Simulation summary

rSCAN run on RbKOsO2F4 (Cm) (remark: doubtful) finished: average electron effective mass = 5.12 mₑ
GGA-PBEsol run on Sc2PdGa3 (P63/mmc) finished: average volume per atom = 16.6 Å³ per atom
BEEF-vdW run on CsVCl6 (F-43m), (110) surface, 14.2 Å film finished: E_vac − E_CBM = 6.47 eV
HSE run on chalcopyrite ZnSnP2 (I-42d), Ta substituting for Zn, 1 in 8 (remark: doubtful) finished: cell spin magnetic moment = 1 μB, maximum atom-resolved spin moment = 0.465 μB
GGA-PBEsol run on IrRh2Al3 (P4/mmm), neutral iridium on the aluminum site (Ir_Al) (next to 8 Rh), relative to the pure elements, supercell of 24 atoms finished: defect formation enthalpy ΔHf = 3.69 eV
BEEF-vdW run on Ta5W4Mo (P4/mmm), (101) surface, 12.6 Å film finished: computed band gap Eg = 0.00 eV
HSE run on Pt5GaP (P4/mmm), neutral gallium monovacancy (V_Ga), cell size N_atoms = 28 finished: density of states N(E) averaged over approximately EF ± 0.4 eV = 0.305 states/eV per atom
HSEsol run on zinc metasilicate ilmenite, selenium replacing silicon (Se_Si), site fraction 1/14 finished: computed widest band gap in the vicinity of the Fermi level = 4.254 eV, computed occupied-unoccupied gap = 4.254 eV